Calculated properties

Q: What does r2SCAN on HSE06 geometries give for a pair made of substitutional Ga and substitutional Sn in c-Si (charge 0, spin 1/2, about C3v symmetry, nucleus: Si with 4 Si at 2.35 to 2.36 Å, 5.94 Å from the atom with the most spin, mean of 3 alike) (remark: probably depends on the cell's size; the isotropic part lacks core polarization)?
A: The isotropic ²⁹Si hyperfine coupling a is -4.08 MHz and the axial ²⁹Si hyperfine coupling b (A∥ = a + 2b) is -1.68 MHz.